Simulation summary

MS-PBEl run on Mn2IrIn (F-43m) finished: computed E_g = 0.00 eV
DFT (r2SCAN) run on TiPdNiAl (P-6m2), -1% biaxial strain parallel to (10-10) finished: strain energy per atom = 2.715 meV per atom, average in-plane normal stress (+ tensile, − compressive) = -2.886 GPa
SOGGA run on Ir6CoNi (C2/m), spins parallel finished: net spin moment = 0.14 Bohr magnetons per atom
PBEsol+DMFT run on MgCu5S5Se (P3m1), -0.75% biaxial strain parallel to (0001) finished: largest persistent d-electron local moment in the paramagnet = 0.037 Bohr magnetons, maximum short-time (τ = 0) d-shell moment = 0.565 Bohr magnetons, quasiparticle mass renormalisation = 1.036
DFT (PBEsol) run on ordered InSb0.5As0.5 (P-4m2), under uniaxial strain of +1% in the [110] direction finished: atomic volume = 31.5 Å³/atom
DFT (r2SCAN) run on Ti2Pt2InSb (I-42d), -1.2% biaxial strain parallel to (001) finished: m_e* = 0.69 m₀
TASK run on HfSe3 (P21/m), -1% biaxial strain parallel to (001) finished: 50th-percentile optical transition energy = 5.100 eV
rev-vdW-DF2 run on Se (C2221) finished: distance from selenium to the furthest atom in its first coordination sphere = 2.517 angstrom
WC run on CuAu-ordered GaP0.5As0.5 (P-4m2), +2% biaxial strain parallel to (001), zero out-of-plane strain finished: strain energy per atom = 9.267 meV per atom, average in-plane normal stress (+ tensile, − compressive) = 3.261 GPa
DFT (r2SCAN) run on NiGe2SeTe2 (I4/mmm) (remark: not the ground state; doubtful) finished: E_form = 0.08 eV per atom
rVV10 run on CH3Cl3Sn (Pnma), [001], [010] shear strain component = +1.2% finished: m_e* = 0.67 m₀
DFT (PBEsol) run on HfIr6Sn (Cmmm), Cmmm order finished: atomic volume = 15.2 Å³/atom